First-principles data

## Sb2Al3As5 (space group R3m, rhombohedral)
DFT (LDA) results
calculated density: 4.553 g/cm3
mean nearest-neighbour (NN) spacing: 2.521 angstrom
a-axis lattice constant: 3.974 angstrom
cell length c: 55.92 angstrom
average Sb-site bond length (4 nearest neighbors): 2.776 angstrom

## Ga2AlN3 (space group P3m1, trigonal), (10-10) biaxial strain, ε = -1.6%
PET-MAD-S 1.6 (machine-learned potential) results
average volume per atom: 10.8 A^3/atom